Calculated properties

* Sr2ZnPdO5 (Cmc21): r²SCAN shifted to the HSE06 gap calculated onset above band gap 0.59 eV, onset of direct absorption at 10 per μm 3.18 eV, direct absorption at 589 nm 0.00 per μm, efficiency of an ideal solar cell 0.5 μm thick by direct absorption 9.2 %
* C₆H₁₄N₂O₂Si (P-1): r²SCAN+rVV10 energy of formation -0.22 eV per atom
* praseodymium nickel boride (PrNiB₄) (I4/mmm): r2SCAN colour CIELAB (L*) 73, colour CIELAB (a*) 2, colour CIELAB (b*) 7, colour CIELAB (C*) 7
* potassium barium protactinium oxide (K₂BaPa₂O₇) (I4/mmm): r²SCAN shifted to the HSE06 gap + spin-orbit coupling onset of direct absorption at 1 per μm 5.06 eV, calculated onset above band gap 0.51 eV, onset of direct absorption at 10 per μm 5.90 eV, direct absorption at 589 nm 0.00 per μm, efficiency of an ideal solar cell 0.5 μm thick by direct absorption 0.0 %